DFT results

crystal, space group, functional, remark, mixing energy relative to Zn₄OS₃ and Zn₄OTe₃ in the P-43m structure [meV/atom]
Zn₄OTe₂S, P-42m, HSE, doubtful: it includes the strain energy of another functional's geometry, 44.30
Zn₄OTeS₂, P-42m, MS2, doubtful: it includes the strain energy of another functional's geometry, 47.57